DFT results

At the DFT (PBEsol) level, the (100) facet of orthorhombic PtAu intermetallic in Cmmm (9.7 Å film) shows a WF of 5.0 eV.
According to HSE06 hybrid DFT, TiRhPtPd in P-1 has a computed E_gap of 0.0 eV.